First-principles data

| Formula | Symmetry | Method | Result |
|---|---|---|---|
| Hf2 Sn2 Ta1 W3 | Cm, no. 8 | PBEsol | mean distance from W to its 8 nearest neighbours 2.821 Å; mean distance from Ta to its 8 nearest neighbours 2.831 Å |
| Hf6 Pt3 Re1 W2 | Cmmm, no. 65 | r2SCAN | mean distance from W to its 8 nearest neighbours 2.837 Å |